Computed values

O-modified Al(100) (3.1 O nm⁻² added to the bare surface), recoil ejection of O from the surface, kick along the outward normal to the O atom, which has 3 O-Al bonds to the surface and is outermost, 1.27 nm² cell at 0 K, one trajectory after a recoil of 10.07 eV by r2SCAN molecular dynamics => normal translational energy En of O at time 4.98 fs 8.89 eV, normal translational energy En of O at time 10.54 fs 6.30 eV, normal translational energy En of O at time 16.14 fs 4.18 eV, normal translational energy En of O at time 24.48 fs 2.76 eV, normal translational energy En of O at time 34.44 fs 1.97 eV, normal translational energy En of O at time 44.01 fs 1.52 eV